Calculated properties

PBE gives a free-standing 2D crystal of niobium ditelluride (NbTe2) (under an in-plane biaxial strain of +1.2%) an E_vac − EF of 5.08 eV.